Calculated properties

Calculations on Ba3MnRu2O9 [P-3m1] with r2SCAN+U yield an E_f of -2.29 eV/atom. With r2SCAN meta-GGA, we obtain for Y3Ge [P42/n] an E_f of -0.57 eV/atom. With r2SCAN meta-GGA, we obtain for Tb3Ga2 [I4/mcm] an E_f of -0.64 eV/atom. With r2SCAN meta-GGA, we obtain for La3Pd2Cu3 [Cmcm] an E_f of -0.48 eV/atom. Calculations on Ti2Pd [Cmcm] with r2SCAN meta-GGA yield an E_f of -0.36 eV/atom. Calculations on PdPtAu2 [R3m] with r2SCAN meta-GGA yield an E_f of -0.01 eV/atom. With r2SCAN+rVV10, we obtain for LaSn2Se4 [Cmcm] an E_f of -1.06 eV/atom. With r2SCAN meta-GGA, we obtain for AcThPt2 [R-3m] an E_f of -1.29 eV/atom.